Calculated properties

| Compound | Case | Functional | Remark | kB T² d ln k/dT for the reaction from the adsorbed state at 400 °C [eV] | log k (base 10, k in s⁻¹) for the surface reaction from the adsorbed state at 400 °C | log10 of the backward rate constant (s⁻¹) at 400 °C | lg of the reactive collision probability at the surface at 400 °C |
|---|---|---|---|---|---|---|---|
| amorphous SiO2 with 4.1 OH per nm² | reaction O-H* + MoO2Cl2 → O-MoO2Cl* + HCl at a full inhibitor layer of bis(dimethylamino)dimethylsilane (bound by SiMe2(NMe2)2 + H* → SiC4H12N* + C2H7N; 2.1 per nm²), 1.45 nm² cell, gas at 10 Pa | transition-state theory on HSE06-D3(BJ)//r2SCAN+rVV10 | not checked against measurements; one patch of a glass that a learned potential made; the slab has a lower form; with estimated vibrations | 0.89 | 6.5 | 11.0 | -5.1 |